compound & system & theory & remark & result \\
\hline
non-crystalline SiO$_2$ with 4.1 surface OH groups per square nanometer & (cyclopentadienyl)tris(dimethylamido)hafnium adsorbed on a full inhibitor layer of pivalic acid (bound by tBuCOOH + OH* → C5H9O2* + H2O; 2.8 per nm²), less one molecule per cell,, 1.45 nm² cell & transition-state theory on HSE06-D3(BJ)//r²SCAN+rVV10 & not checked against measurements; one patch of a glass that a learned potential made; the slab has a lower form; with estimated vibrations & Arrhenius activation energy of molecular desorption (250 °C) 0.95 eV; log10 of the rate constant of molecular desorption in s⁻¹ (150 °C) 7.7; log10 of the rate constant of molecular desorption in s⁻¹ (250 °C) 9.9; log10 of the rate constant of molecular desorption in s⁻¹ (350 °C) 11.4 \\
β-Si$_3$N$_4$(0001) with 6.0 OH/nm² and 6.0 NH/nm² & bis(cyclopentadienyl)dihydridomolybdenum adsorbed, 1.50 nm² cell & transition-state theory on rev-vdW-DF2//r²SCAN+rVV10 & not checked against measurements; the slab has a lower form & Arrhenius activation energy of molecular desorption (250 °C) 0.61 eV; log10 of the rate constant of molecular desorption in s⁻¹ (150 °C) 9.9; log10 of the rate constant of molecular desorption in s⁻¹ (250 °C) 11.4; log10 of the rate constant of molecular desorption in s⁻¹ (350 °C) 12.3; log10 of the rate constant of molecular desorption in s⁻¹ (450 °C) 12.9 \\